Computed values

pentalithium aluminate (#59) by DFT (PBE) -> total magnetic moment per atom 0.00 μB per atom
NaW2O6 (P4/mmm) by r²SCAN+U -> maximum on-site magnetic moment 0.17 μ_B, magnetization 0.00 T, Fermi-level spin polarization magnitude 0.0 %, FM stabilisation energy against the most favourable competing order -6 meV per magnetic atom